{"compound": "ruthenium (Ru)", "space_group": "P63/mmc", "system": "[0001] step on the (10-10) surface, single-height step modelled by the stepped (4-1-30) surface without reconstruction, terraces 9.4 Å across ending in two closely spaced planes, edge termination most favoured by PBEsol, whose most undercoordinated atom is 7-coordinate Ru, averaged across the 10-coordinate Ru atoms counting neighbours out to 3.15 Å", "method": "PBEsol", "z − z_bulk (z along the outward normal of the vicinal surface) [Å]": -0.01, "average bond length change relative to bulk [%]": -0.7, "occupied d-band center relative to the Fermi level [eV]": -3.06}
{"compound": "RuAl", "space_group": "Pm-3m", "system": "step along [011] on the Al-ended (100) surface, unreconstructed, one layer high, from the vicinal (5 -1 1) surface with terraces 10.5 Å wide, second lowest-energy edge termination in PBEsol at midway chemical potentials, whose least coordinated atom is Al with 4 neighbours, with 1 more Al atom per period than the crystal and its terraces would have, for the Al atom with 4 neighbours within 3.09 Å", "method": "PBEsol", "z − z_bulk (z along the outward normal of the vicinal surface) [Å]": -0.28, "average bond length change relative to bulk [%]": -5.5}
{"compound": "molybdenum (Mo)", "space_group": "Im-3m", "system": "ledge along [0-11] characteristic of vicinal planes tilted towards (100) from the (211) face, average over 12-fold coordinated Mo atoms (neighbors within 3.25 Å) on the stepped (311) surface with 7.2 Å wide terraces and unreconstructed single-layer steps", "method": "PBEsol", "z − z_bulk (z along the outward normal of the vicinal surface) [Å]": 0.04, "average bond length change relative to bulk [%]": -0.8, "occupied d-band center relative to the Fermi level [eV]": -2.58}
{"compound": "cobalt disilicide (CoSi2)", "system": "densely packed, square-faceted A step on the (111) facet, fluorite structure, unreconstructed, terrace ending in a whole Si-Co-Si layer, one layer high, from the vicinal (112) surface with terraces 8.7 Å wide, second lowest-energy edge termination in PBEsol at midway chemical potentials, whose least coordinated atom is Si with 5 neighbours, stoichiometric, for the Co atom with 7 neighbours within 2.76 Å", "method": "PBEsol", "z − z_bulk (z along the outward normal of the vicinal surface) [Å]": 0.02, "average bond length change relative to bulk [%]": -0.3, "occupied d-band center relative to the Fermi level [eV]": -2.21}
{"compound": "molybdenum disilicide (MoSi2)", "system": "[001] step on the (110) surface, C11b structure, unreconstructed, one layer high, from the vicinal (310) surface with terraces 4.5 Å wide, for the Mo atom with 6 neighbours within 3.13 Å", "method": "PBEsol", "z − z_bulk (z along the outward normal of the vicinal surface) [Å]": -0.14, "average bond length change relative to bulk [%]": -3.1, "occupied d-band center relative to the Fermi level [eV]": -2.14}
{"compound": "NiAl", "space_group": "Pm-3m", "system": "step along [010] on the Al-ended (100) surface, unreconstructed, one layer high, from the vicinal (201) surface with terraces 5.7 Å wide, lowest-energy edge termination in PBEsol at midway chemical potentials, whose least coordinated atom is Al with 8 neighbours, with 0.5 fewer Al atoms per period than the crystal and its terraces would have, for the Ni atom with 13 neighbours within 2.98 Å", "method": "PBEsol", "z − z_bulk (z along the outward normal of the vicinal surface) [Å]": 0.06, "average bond length change relative to bulk [%]": 0.2, "occupied d-band center relative to the Fermi level [eV]": -2.36}
{"compound": "copper (Cu)", "space_group": "Fm-3m", "system": "B-steps, running along a close-packed direction with triangular microfacets, on the (111) surface, 7-fold coordinated Cu atom (neighbors within 3.03 Å) on the stepped (331) surface with 5.1 Å wide terraces and unreconstructed single-layer steps", "method": "PBEsol", "z − z_bulk (z along the outward normal of the vicinal surface) [Å]": -0.13, "average bond length change relative to bulk [%]": -1.8, "occupied d-band center relative to the Fermi level [eV]": -2.44}